First-principles data

Crystal	Space group	Functional	Remark	Result
Mg2AsN3	Cmc21	evGW@r2SCAN	-	calculated band gap 5.00 eV
V$_{2}$CSn MAX phase	No. 194	GGA-PBEsol	-	density of states within about 0.2 eV of the Fermi energy 0.738 states/eV per atom
ZnK₂S₂	Ibam	PET-OMAD-S (machine-learned potential)	-	V/N 25.5 Å³ per atom
FeCoSb	No. 129	GGA-PBEsol	doubtful: two programs disagree under PBEsol	highest spin moment of any atom 1.982 μ_B